Simulation summary

Crystal & Case & Theory & Remark & ΔE_rem (minimum over sites found, any ligands supplied by the surface) [eV] \\
\hline
initially unpassivated, dimerized germanium (100) in the buckled p(2×2) structure, after adsorbing 1.6 bromine atoms per nm² & removal of one surface atom as GeBr(g), simulation cell with a 1.28 nm² cross-section parallel to the surface & HSE06//r²SCAN+rVV10 & not checked against measurements; an upper bound & 4.15 \\
initially clean Ru(0001) after adsorption of 11.9 F atoms per nm² & removal of one surface atom as RuF(g), simulation cell with a 0.76 nm² cross-section parallel to the surface & rev-vdW-DF2//r²SCAN+rVV10 & not checked against measurements; an upper bound & 7.09 \\
reorganized amorphous SiO2 surface with F after removal of 0.7 O/nm² and addition of 2 F in place of each & removal of one surface atom as SiF4(g), simulation cell with a 1.45 nm² cross-section parallel to the surface & rev-vdW-DF2//r²SCAN+rVV10 & not checked against measurements; an upper bound; one patch of a glass that a learned potential made & 3.54 \\
initially bare amorphous InGaZnO4 surface at an adsorbed HBr coverage of 12.0 nm⁻² & removal of one surface atom as GaBr3(g), simulation cell with a 1.16 nm² cross-section parallel to the surface & rev-vdW-DF2//r²SCAN+rVV10 & not checked against measurements; a rebuilt layer, which a real surface needn't reach; an upper bound; one patch of a glass that a learned potential made & 2.08 \\
H-terminated Si(100)-(2×1), one H per dimer atom, after substituting Cl for 1.7 H per nm² & removal of one surface atom as SiCl(g), simulation cell with a 1.18 nm² cross-section parallel to the surface & rev-vdW-DF2//r²SCAN+rVV10 & not checked against measurements; an upper bound & 5.78 \\
clean RuAl(110) surface after uptake of 8.0 H atoms/nm² & removal of one surface atom as AlH3(g), simulation cell with a 1.00 nm² cross-section parallel to the surface & RPBE//r²SCAN+rVV10 & not checked against measurements; an upper bound; r2SCAN+rVV10's magnetism here may be an artefact & 6.35 \\
anatase TiO2(101), initially without adsorbates, modified by swapping 3.4 O per square nanometre for 2 Br apiece & removal of one surface atom as TiBr4(g), simulation cell with a 1.16 nm² cross-section parallel to the surface & HSE06//r²SCAN+rVV10 & not checked against measurements; an upper bound & 1.18 \\
initially bare GaAs(110), after adsorbing 17.7 Cl per nm² & removal of one surface atom as GaCl3(g), 1.35 nm² cell & RPBE//r²SCAN+rVV10 & not checked against measurements; a rebuilt layer, which a real surface needn't reach; an upper bound & -0.18 \\
H-passivated Si0.5Ge0.5(100)-2×1 (1 H/dimer atom) at an added O coverage of 6.5 atoms nm⁻² & removal of one surface atom as GeO(g), simulation cell with a 1.23 nm² cross-section parallel to the surface & RPBE//r²SCAN+rVV10 & not checked against measurements; a rebuilt layer, which a real surface needn't reach; an upper bound; one random arrangement of the alloy & 2.82 \\
AlN(10-10), with one OH on each top Al and one H on each top N, after adsorbing 2.2 HCl per nm² & removal of one surface atom as NH3(g), simulation cell with a 0.93 nm² cross-section parallel to the surface & rev-vdW-DF2//r²SCAN+rVV10 & not checked against measurements; a rebuilt layer, which a real surface needn't reach; an upper bound; the starting surface has a lower form & 1.98 \\
initially bare wurtzite ZnO(10-10), after adsorbing 8.9 HBr per nm² & removal of one surface atom as H2O(g), 1.34 nm² cell & rev-vdW-DF2//r²SCAN+rVV10 & not checked against measurements; a rebuilt layer, which a real surface needn't reach; an upper bound & 1.78 \\
1L-MoS2 after adsorption of 11.5 F/nm² & removal of one surface atom as MoF6(g), simulation cell with a 1.40 nm² cross-section parallel to the surface & HSE06//r²SCAN+rVV10 & not checked against measurements; a rebuilt layer, which a real surface needn't reach; an upper bound; its electronic state is in doubt & 2.13 \\
initially bare InP(110) surface at HBr coverage of 2.0 nm⁻² & removal of one surface atom as PBr3(g), simulation cell with a 1.47 nm² cross-section parallel to the surface & rev-vdW-DF2//r²SCAN+rVV10 & not checked against measurements; an upper bound & 5.00 \\
pristine monoclinic HfO2(-111) slab after swapping 5.3 O atoms per nm² for 2 F atoms each & removal of one surface atom as HfF4(g), simulation cell with a 1.31 nm² cross-section parallel to the surface & r²SCAN+rVV10 & not checked against measurements; an upper bound & 5.47 \\
rearranged configuration of a-Al2O3 with surface OH after HF adsorption at 3.6 molecules/nm² & removal of one surface atom as H2O(g), simulation cell with a 1.11 nm² cross-section parallel to the surface & rev-vdW-DF2//r²SCAN+rVV10 & not checked against measurements; a rebuilt layer, which a real surface needn't reach; an upper bound; one patch of a glass that a learned potential made & 0.74 \\
initially clean Al(111) after adsorption of 29.0 F atoms per nm² & removal of one surface atom as AlF3(g), simulation cell with a 0.83 nm² cross-section parallel to the surface & r²SCAN+rVV10 & not checked against measurements; a rebuilt layer, which a real surface needn't reach; an upper bound & 5.89 \\
initially clean Pt(111) after adsorption of 11.2 Cl atoms per nm² & removal of one surface atom as PtCl2(g), simulation cell with a 0.80 nm² cross-section parallel to the surface & rev-vdW-DF2//r²SCAN+rVV10 & not checked against measurements; a rebuilt layer, which a real surface needn't reach; an upper bound & 2.23 \\
initially clean Mo(110) after adsorption of 4.8 H atoms per nm² & removal of one surface atom as Mo(g), simulation cell with a 0.84 nm² cross-section parallel to the surface & r²SCAN+rVV10 & not checked against measurements; an upper bound & 7.49 \\
clean TiN(100) surface after uptake of 5.6 O atoms/nm² & removal of one surface atom as TiO2(g), simulation cell with a 0.71 nm² cross-section parallel to the surface & rev-vdW-DF2//r²SCAN+rVV10 & not checked against measurements; a rebuilt layer, which a real surface needn't reach; an upper bound & 9.77 \\
Si3N4(10-10) (β phase, clean surface + 4.5 adsorbed HCl per nm²) & removal of one surface atom as NH3(g), simulation cell with a 1.32 nm² cross-section parallel to the surface & RPBE//r²SCAN+rVV10 & not checked against measurements; a rebuilt layer, which a real surface needn't reach; an upper bound & 5.53 \\
(110)-oriented nickel with a clean surface & removal of one surface atom as Ni(g), simulation cell with a 0.68 nm² cross-section parallel to the surface & rev-vdW-DF2//r²SCAN+rVV10 & not checked against measurements; an upper bound; its electronic state is in doubt & 5.25 \\
reconstructed, initially bare β-Ga2O3(010) surface with 7.3 HCl/nm² adsorbed & removal of one surface atom as GaCl3(g), simulation cell with a 1.37 nm² cross-section parallel to the surface & HSE06//r²SCAN+rVV10 & not checked against measurements; a rebuilt layer, which a real surface needn't reach; an upper bound & 0.90 \\
initially bare bixbyite In2O3(111) surface at an adsorbed HF coverage of 3.4 nm⁻² & removal of one surface atom as InF3(g), simulation cell with a 1.78 nm² cross-section parallel to the surface & rev-vdW-DF2//r²SCAN+rVV10 & not checked against measurements; a rebuilt layer, which a real surface needn't reach; an upper bound & 4.74 \\
HCl-adsorbed rutile SnO2(110) (surface density 3.1 HCl nm⁻², no preadsorbed species) & removal of one surface atom as SnCl4(g), simulation cell with a 1.29 nm² cross-section parallel to the surface & RPBE//r²SCAN+rVV10 & not checked against measurements; an upper bound; sensitive to the slab's thickness & 3.91 \\